Calculated properties

Task: estimate the HSE06 on r2SCAN+rVV10 geometries result for w-AlN:La with La at 16.7% of cation sites, filling adjacent (0001) cation layers successively (zero stress, Al40La8N48 supercell, homogeneous polarization switching via the layered hexagonal phase) (remark: not checked against measurements).
Answer: barrier height for polarization switching 373.3 meV per formula unit

Q: What does DFT (PBEsol) give for vacancy-compensated La-doped Pca2₁ ZrO2 (La on 6.25% of cation sites, vacancies on 1.56% of O sites) with the dopants filling adjacent cation planes normal to b in turn (zero stress, Zr30La2O63 supercell, lowest-energy unconstrained polarization switching path found for 32 formula units) (remark: not checked against measurements)?
A: The barrier height for polarization switching is 29.4 meV per formula unit.

Q: What does HSE06 on r2SCAN+rVV10 geometries give for wurtzite GaN doped with 8.33% Y on the cation sites (-2% biaxially strained (0001) film, disorder represented by a single Ga44Y4N48 SQS, concerted polarization flip through the flat-layered hexagonal structure) (remark: not checked against measurements)?
A: The barrier height for polarization switching is 579.3 meV per formula unit.

Task: estimate the DFT (r2SCAN) result for wurtzite Al0.83Sc0.17N doped with 2.08% Gd on the cation sites (σ = 0, Al39Sc8GdN48 SQS (one configuration), lowest path found for P reversal of 48 f.u., no constraint on the path) (remark: not checked against measurements).
Answer: barrier height for polarization switching 73.7 meV per formula unit

Task: estimate the DFT (r2SCAN) result for polar o-phase HfO2 with Ce on 12.5% of cation sites, the dopants occupying neighbouring cation planes one after another, perpendicular to the Pca2_1 c axis (Hf28Ce4O64 cell at zero stress, coherent polarization reversal via the tetragonal structure) (remark: not checked against measurements).
Answer: barrier height for polarization switching 53.1 meV per formula unit, total energy change on polarization reversal with the dopant configuration frozen 0.0 meV per formula unit and Ps = ΔP/2 along the c axis 46.5 μC/cm²

Task: estimate the DFT (PBEsol) result for polar orthorhombic ZrO2 whose cation sites are 12.5% Gd and 6.25% Si, with 3.12% of the O sites vacant to compensate (σ = 0, Zr26Gd4Si2O62 SQS (one configuration), lowest path found for P reversal of 32 f.u., no constraint on the path) (remark: not checked against measurements; the polar phase is strongly distorted; may be too low).
Answer: barrier height for polarization switching 68.3 meV per formula unit

Task: estimate the HSE06 on r2SCAN+rVV10 geometries result for wurtzite AlN doped with 25% Sc on the cation sites (+2% biaxially strained (0001) film, disorder represented by a single Al36Sc12N48 SQS, concerted polarization flip through the flat-layered hexagonal structure) (remark: not checked against measurements).
Answer: barrier height for polarization switching 154.7 meV per formula unit

Q: What does DFT (r2SCAN) give for cation-codoped polar orthorhombic ZrO2 containing Gd (6.25% of cation sites) and Ta (6.25% of cation sites) (σ = 0, Zr28Gd2Ta2O64 SQS (one configuration), lowest path found for P reversal of 32 f.u., no constraint on the path) (remark: not checked against measurements; its saddle is one of uniform reversal)?
A: The barrier height for polarization switching is 27.8 meV per formula unit.

Q: What does r2SCAN+rVV10 give for (Mg, Si)-codoped w-AlN with Mg on 4.17% and Si on 4.17% of cation sites (σ = 0, Al44Mg2Si2N48 SQS (one configuration), lowest path found for P reversal of 48 f.u., no constraint on the path) (remark: not checked against measurements)?
A: The barrier height for polarization switching is 91.5 meV per formula unit.

Q: What does DFT (r2SCAN) give for Zr-doped wurtzite Al0.75Sc0.25N with Zr on 6.25% of cation sites and charge-compensating vacancies on 2.08% of cation sites (σ = 0, Al32Sc12Zr3N48 SQS (one configuration), lowest path found for P reversal of 48 f.u., no constraint on the path) (remark: not checked against measurements)?
A: The barrier height for polarization switching is 52.8 meV per formula unit.

Task: estimate the DFT (r2SCAN) result for polar orthorhombic (Pca21) ZrO2 with La on 3.12% of the cation sites and F on 1.56% of the anion sites (stress-free, one quasi-random Zr31LaO63F cell, uniform polarization reversal with oxygen crossing the cation planes, through Pbcm) (remark: not checked against measurements).
Answer: barrier height for polarization switching 138.3 meV per formula unit, total energy change on polarization reversal with the dopant configuration frozen -0.1 meV per formula unit and Ps = ΔP/2 along the c axis 67.2 μC/cm²

Q: What does DFT (r2SCAN) give for ZrO2:Ti (Pca2₁, Ti on 6.25% of cation sites) (ε = -3% (biaxial), (001) film, Zr30Ti2O64 SQS supercell, uniform P reversal along the tetragonal-mediated path) (remark: not checked against measurements)?
A: The barrier height for polarization switching is 53.6 meV per formula unit, the total energy change on polarization reversal with the dopant configuration frozen is 2.7 meV per formula unit and the Ps = ΔP/2 along the c axis is 63.7 μC/cm².

Q: What does HSE06 on r2SCAN+rVV10 geometries give for Mg-doped polar orthorhombic HfO2 (Pca2₁) with Mg on 3.12% of cation sites and charge-compensating vacancies on 1.56% of O sites (biaxially strained (-1%) (111) film, single Hf31MgO63 SQS, coherent polarization reversal, O-crossing path through Pbcm (cation planes traversed)) (remark: not checked against measurements)?
A: The barrier height for polarization switching is 180.2 meV per formula unit.

Task: estimate the HSE06 on r2SCAN+rVV10 geometries result for cation-codoped polar orthorhombic ZrO2 containing Y (6.25% of cation sites) and Nb (6.25% of cation sites) ((001) film, -2% biaxial strain, Zr28Y2Nb2O64 SQS cell, homogeneous polarization switching with polar and spacer layers interchanged) (remark: not checked against measurements).
Answer: barrier height for polarization switching 34.8 meV per formula unit

Task: estimate the DFT (PBEsol) result for wz-Al0.67Sc0.33N containing compensating V_cation (2.08% of cation sites) and V_N (2.08% of N sites) (cell relaxed to zero stress, single Al31Sc16N47 SQS, all units switched together via the layered hexagonal phase) (remark: not checked against measurements).
Answer: barrier height for polarization switching 31.0 meV per formula unit and total energy change on polarization reversal with the dopant configuration frozen -4.1 meV per formula unit

Task: estimate the DFT (LDA) result for HfO2:Ti (Pca2₁, Ti on 6.25% of cation sites) ((111) film, +1% biaxial strain, Hf30Ti2O64 SQS cell, homogeneous polarization switching with polar and spacer layers interchanged) (remark: not checked against measurements).
Answer: barrier height for polarization switching 96.0 meV per formula unit, total energy change on polarization reversal with the dopant configuration frozen 0.0 meV per formula unit and Ps = ΔP/2 along the c axis 54.8 μC/cm²